{"compound": "film of YZn(110) [Pm-3m] on ScNiSb(110) [F-43m]", "method": "r²SCAN+rVV10", "minimum distance across the interface d_min [angstrom]": 2.48, "interfacial dipole energy [eV]": -0.183}
{"compound": "CuGe2As3", "space_group": "Cc", "method": "r²SCAN+rVV10", "formation energy from the elements [eV per atom]": -0.06}
{"compound": "CoCr gate electrode on ZrO2", "method": "DFT (r2SCAN)", "remark": "a learned potential made the glass", "metal work function after separation from the dielectric [eV]": 4.16, "unrelaxed work of separation [J m⁻²]": 2.49}
{"compound": "amorphous SiO2/HfO2 with an oxide layer of 75% Li and 25% Ba", "method": "DFT (r2SCAN)", "remark": "a learned potential made the glass", "threshold voltage shift [V]": -1.08, "thickness increment Δt [angstrom]": 1.47, "(E − E_crystalline oxide) per cation [eV]": -0.984}